First-principles data

Sb2S2Se (R-3m) was studied in PET-OMat-S+D3(BJ) (machine-learned potential), where its cell volume per atom equals 24.8 Å³/atom.